DFT results

1. ordered Hf$_{0.25}$Zr$_{0.75}$Se$_{3}$ (#8): HSE06+D3 formation energy referenced to the P21/m phases of HfSe$_{3}$ and ZrSe$_{3}$ 0.441 meV/atom